First-principles data

formula & space group & case & theory & remark & work function [eV] \\
\hline
Pd8AuSn6(10-11) slab & R-3 & 12.4 Å film & BEEF-vdW & - & 4.64 \\
VMo4(100) slab & C2/m & 12.6 Å film & PBEsol & - & 4.20 \\
Ga2Al & P4/mmm & (001) surface, 6.1 Å film & r2SCAN & - & 4.62 \\
HfPdAs(10-10) slab & P-62m & 23.0 Å film & PBEsol & - & 3.81 \\
Ru4Pt(10-10) slab & P6_3/mmc & 9.4 Å film & LDA & - & 5.10 \\
LaY4Al2 & - & (11-20) thin film, about 8 Å thick (on the ordered crystal's own axes) & HSE12 & - & 3.45 \\
VFeGa(110) slab & I4mm & 10.0 Å film & r2SCAN & - & 4.72 \\
ZrCo2Ni4 & - & (101) thin film, about 11 Å thick (on the ordered crystal's own axes) & HSE06 & doubtful & 4.53 \\